Computed values

crystal  case  theory  remark  result
BO* → B* + O* on Si-terminated tetragonal WSi₂(112)  -  harmonic transition-state theory on r2SCAN+rVV10//rev-vdW-DF2  the same calculation in rev-vdW-DF2 missed its lab check on barriers; the surface itself rearranges; a lower path, on which other bonds change too, may exist; the barrier may be too low, as DFT didn't follow the whole path  log₁₀ of the forward rate constant k_f (s⁻¹) at 200 °C -5.5; log₁₀ of the forward rate constant k_f (s⁻¹) at 300 °C -2.2; log₁₀ of the forward rate constant k_f (s⁻¹) at 400 °C 0.0
antipolar orthorhombic (Pbca) Hf₀.₅Zr₀.₅O₂ doped with 12.5 cat.% Si  stress-free, one quasi-random Hf14Zr14Si4O64 cell  DFT-PBEsol  not checked against measurements  calculated energy band gap (counting any defect levels) 3.53 eV
the aqueous oxidation of the Ge-H bond of Ge(SiH3)F2-H (a cluster model of SiGe) by HO2⁻  3 further explicit waters, etchant at 1 mol/L, multistep oxidation  ωB97M-V/C-PCM//B3LYP-D4  this method missed its lab check; no saddle was found, so a constrained structure stands in for it  ΔG‡(TS1) vs. separated reactants (Ge–O formation, 25 °C) 12.5 kJ/mol
antipolar orthorhombic (Pbca) Hf0.5Zr0.5O2 with Be on 3.12% of the cation sites and compensating vacancies on 1.56% of the O sites  stress-free, one quasi-random Zr16Hf15BeO63 cell  r2SCAN+rVV10  -  volume per cation site 33.30 Å³
the reaction CHC* → CH* + C* on Si-terminated CoSi2(111)  -  harmonic transition-state theory on r2SCAN+rVV10//rev-vdW-DF2  the same calculation in rev-vdW-DF2 missed its lab check on barriers; the surface itself rearranges  log10 of the backward rate constant in site⁻¹ s⁻¹ at 300 °C and unit coverages 8.9
(001)-oriented monoclinic ZrO₂ on amorphous SiO₂  O atom (bonded to 1 Si at 1.62 Å and 2 Zr at 2.20 to 2.28 Å; at the interface) in a stack  DFT-HSE06  one small model of the interface  q_O (IAO, ground state) -0.89 e
Si(CH₃)₂(OC(CF₃)(CHC(CF₃)(O)))/Ru(0001) adsorption system  -  rev-vdW-DF2  -  net Bader charge of the adsorbate -0.92 e; work function shift on adsorption at 1 adsorbate per 1.59 nm² -0.19 eV; highest harmonic vibrational frequency of the adsorbate 3067 1/cm
non-crystalline InGaZnO₄  O atom (neighbours Ga at 1.81 Å (which has 4 O), Zn at 1.95 Å (4 O), In at 2.06 Å (4 O); 2.67 Å from the defect) at an O vacancy (charge +1; the missing O was bonded to 2 In and 1 Zn; nearest metals In at 1.9 Å, In at 1.9 Å, Zn at 2.9 Å, Zn at 3.4 Å and Ga at 3.6 Å)  DFT-r2SCAN  a learned potential made the glass; this form is never the stable one in HSE06  atomic s spin population ρ_s in the PAW sphere 0.005 electrons; spin-up minus spin-down p occupancy of the atom's PAW sphere 0.068 electrons
Ge-H bond scission by HF in GeH(GeH₃)₂-H (a Ge model cluster) in water  2 further explicit waters, etchant at 1 mol/L, direct path with no adduct  ωB97M-V/SMD//B3LYP-D4  this method missed its lab check  ΔG(separated reactants → reactant complex) at 25 °C 25.9 kJ/mol; Gibbs free energy of activation for Ge–F bond formation, Ge–H bond cleavage and H transfer at 25 °C relative to the separated reactants 153.7 kJ/mol; free energy of the product complex with respect to the isolated reactants at 25 °C 15.6 kJ/mol
gaseous Rh(NH3)  name: amminerhodium  ωB97M-V//ωB97X-D3(BJ)  -  ground-state multiplicity 2
(101) surface of α-cristobalite SiO₂ with a single-silanol density of 4.9 nm⁻²  surface O atom (bonded to Si, and to Si of the adsorbate; 0.3 Å below the adsorbate-free surface's top heavy atom) beside the adsorbed product of the step O-SiMe3* + O3 → O-SiMe2(CH2-OOOH)* (earlier: SiMe3(NMe2) binds at O-H and loses NMe2 as HNMe2), coverage 0.61 per nm²  PBEsol ΔSCF on r2SCAN+rVV10 geometries  its lab check passed, but had no case like this; the product may have lower forms  oxygen 1s ionisation energy referred to the adsorbate-free surface's vacuum level after calibration against a single measured line 537.60 eV; O 1s relative binding energy (substrate line set to zero) -0.35 eV
antiparallel-stacked SnS₂ bilayer (interlayer sliding, AbC AcB → AbC BaC)  at -4% biaxial strain, sites lettered from the bottom, anions in capitals  r2SCAN+rVV10  this method missed its lab check  domain wall (DW) width (shear type, Frenkel-Kontorova estimate) 4.56 nm